DFT results

We ran optB88-vdW on rev-vdW-DF2 geometries on an ordered monolayer of the aminosilane C10H17NSi (O-H* + R-SiMe2(NMe2) → O-SiMe2R* + HNMe2, R = phenyl) on hydroxylated α-Al2O3(1-102) surface, 4.1 terminal OH groups and 4.1 bridging OH groups per nm² (coverage 2.05 molecules nm⁻², 1 per surface cell) (remark: not checked against measurements) and found that its energy change per molecule on reaction of the gas with the uncoated surface (negative if energy is released) is -1.49 eV.
When the gas-phase dissociation Mg(EtCp)F → Mg(EtCp) + F is calculated with B2GP-PLYP-D3(BJ)//ωB97X-D3(BJ) (remark: not checked against measurements), the bond dissociation energy (BDE) at 0 K is 6.06 eV.
When a Ga atom (bonded to 5 O at 1.86 to 1.97 Å) in a-Ga2O3 (pristine structure from quench run 8) is calculated with DFT (r2SCAN) (remark: such values missed their lab check; a learned potential made the glass), the quadrupole interaction constant C_Q of the ⁷¹Ga nucleus is -18.1 MHz and the electric field gradient asymmetry parameter is 0.82.
We ran rev-vdW-DF2 on SiH3N(CH3)2 adsorbed on Si-terminated CoSi2(111) precovered with 4.0 cyclopentadienyl (Cp) per nm² (cell cross-section 1.49 nm^2) (remark: an adsorbed state may be short-lived; the layer has a lower arrangement that the search missed) and found that its net Bader charge of the adsorbate is 0.01 e, its work function shift upon adsorption is -0.09 eV and its highest adsorbate normal-mode frequency (harmonic approximation) is 3007 cm⁻¹.
When the reaction NH2(surface) + HBr(g) → Br(surface) + NH3(g) on restructured a-Si3N4 with NH2 and NH groups after substituting Br for 1.7 NH2 groups per nm² (1.16 nm^2 surface supercell) is calculated with rev-vdW-DF2//r²SCAN+rVV10 (remark: not checked against measurements; its edge-sharing tetrahedra may be unusually reactive; one patch of a glass that a learned potential made; the starting surface has a lower form), the avg. reaction energy, initial coverage 0.9 nm⁻², final coverage as stated is -0.34 eV.
We ran r²SCAN molecular dynamics on the recoil ejection of S from the surface of molybdenum (100) (clean starting surface, added sulfur coverage 7.6 nm⁻²) (single trajectory, topmost S bonded to 5 Mo atoms of the slab and given 5.938 eV of kinetic energy along the outward normal, 0.79 nm² supercell, T = 0 K) and found that its backward pull on the S atom 9 fs into the trajectory is 2.65 eV/Å, its backward pull on the S atom 19.42 fs into the trajectory is 3.24 eV/Å, its backward pull on the S atom 32.62 fs into the trajectory is 2.70 eV/Å, its backward pull on the S atom 47.56 fs into the trajectory is 1.36 eV/Å, its backward pull on the S atom 71.45 fs into the trajectory is 0.59 eV/Å and its backward pull on the S atom 101.17 fs into the trajectory is 0.25 eV/Å.
When the Nb(CH3O)5···NH2 pre-reaction complex for gas-phase abstraction leading to Nb(CH3O)4(HCHO) + NH3 (spin-1/2 state) is calculated with PW6B95-D3(BJ)//ωB97X-D3(BJ) (remark: not checked against measurements), the enthalpy relative to the separated reactants at 298 K is -47.8 kJ mol⁻¹.
When Ga substituting for Hf next to Ti substituting for Hf in HfZrO4 [Pc, monoclinic] (polar orthorhombic phase, Hf and Zr in alternate (001) planes, charge 0, spin 1/2, about C1 symmetry, nucleus: Zr with 7 O at 2.03 to 2.25 Å, 2.18 Å from the atom with the most spin) is calculated with DD-PBE0 on HSE06 geometries (remark: hardly checked against measurements for such a metal; a lower, rearranged state exists; the isotropic part lacks core polarization), the b(⁹¹Zr) (axial hf coupling, A∥ = a + 2b) is -0.37 MHz.
When interstitial F (F_i) diffusion in Ta4N5 [I4/m, tetragonal] (along the migration path, F displaces a host N atom and occupies its site) is calculated with DFT (r2SCAN) (remark: not checked against measurements; one hop wasn't confirmed by a DFT saddle, so a barrier may be higher), the diffusion barrier along [001] without ZPE correction is 2.90 eV and the Em along [001] (with ZPE) is 2.90 eV.
We ran LAK with a full core hole on r²SCAN geometries on a hydroxyl's O at interstitial H (charge +1) in amorphous In-Ga-Zn oxide (In:Ga:Zn = 2:2:1) (remark: such values missed their lab check; a learned potential made the glass; some sites include a lasting rearrangement of the glass) and found that its normalized first moment of the O K-edge XAS (528 to 548 eV, 1 eV broadening, aligned to the measured ZnO peak), averaged across the 3 sites with bonds to 2 In and 1 Ga is 539.31 eV, its normalized first moment of the O K-edge XAS (528 to 548 eV, 1 eV broadening, aligned to the measured ZnO peak), averaged across the 4 sites with bonds to 2 In and 1 Zn is 539.34 eV, its spectral center of mass of the oxygen K-edge XAS within 528–548 eV, after 1 eV broadening and alignment to the measured ZnO peak, mean over the 4 oxygen sites 3-fold coordinated by indium is 539.29 eV, its normalized first moment of the O K-edge XAS (528 to 548 eV, 1 eV broadening, aligned to the measured ZnO peak), averaged across the 5 sites with bonds to 1 In and 1 Ga is 539.76 eV, its O K-edge NEXAFS centroid position (528 to 548 eV, broadened by 1 eV, energy axis calibrated on the experimental ZnO peak, mean of the 4 absorbing sites with a first coordination shell of 1 In, 1 Ga and 1 Zn) is 539.33 eV and its normalized first moment of the O K-edge XAS (528 to 548 eV, 1 eV broadening, aligned to the measured ZnO peak), averaged across the 3 sites with bonds to 1 In and 1 Zn is 539.14 eV.
When Mg at the coincidence interface of Cu(111) with W(110) (one solute atom per 1.11 nm², matched at 10:8 surface cells, rotated by 5.3°, W strained by -0.3% and -2.3%) is calculated with DFT (r2SCAN) (remark: not checked against measurements; an idealized interface, with no sites tried inside the W), the E_seg at the most favorable segregation site, relative to a substitutional site in bulk Cu (negative if bound) is -0.10 eV.
We ran r²SCAN molecular dynamics on a struck Te lattice atom in Sb2Te3 (tetradymite, 3 × Sb coordination, 140-atom box at 0 K, r2SCAN+rVV10 equilibrium lattice, recoil about 3° off [10-10] and 64° off a bond, impact parameter 1.8 Å to the Sb atom 4.9 Å downstream, one 8.29 eV trajectory) and found that its excess potential energy over the defect-free crystal at t = 79.27 fs is 4.78 eV, its excess potential energy over the defect-free crystal at t = 120.41 fs is 5.02 eV, its excess potential energy over the defect-free crystal at t = 180.41 fs is 5.73 eV, its excess potential energy over the defect-free crystal at t = 262.91 fs is 5.75 eV, its excess potential energy over the defect-free crystal at t = 397.91 fs is 5.42 eV and its excess potential energy over the defect-free crystal at t = 592.91 fs is 5.24 eV.